Simulation summary

cubic SnAuPdMg in F-43m by DFT-r2SCAN => mean Bader basin volume (Mg) 5.7 Å³, mean Bader basin volume (Pd) 21.6 Å³, mean Bader basin volume (Au) 24.9 Å³, mean Bader basin volume (Sn) 19.2 Å³
C17H12Br2N4O2S in P-1 by r²SCAN+rVV10 => nearest neighbours (C–S) 1.72 Å, nearest neighbours (C–Br) 1.89 Å